DFT results

In3ZnAg3 (P63/mmc) / HSE (remark: doubtful: it includes the strain energy of another functional's geometry) / heat of formation 0.0 eV/atom